Simulation summary

hexagonal potassium phosphide (K3P) (space group P6_3/mmc, #194) by HSE06 -> calculated band gap 0.9 eV
CoSc7Br12 (space group R-3) by r2SCAN -> net moment 0.0 μB per atom
orthorhombic Zn2VN3 (space group Cmc2_1, #36) by r2SCAN -> density 5.39 g/cm³, energy above competing phases -126 meV/atom, cohesive energy 4.24 eV/atom
SrBi2O4 (space group C2/m) by DD-r²SCANH with spin-orbit coupling -> excess of the least direct gap over the band gap by DD-r2SCANH 0.10 eV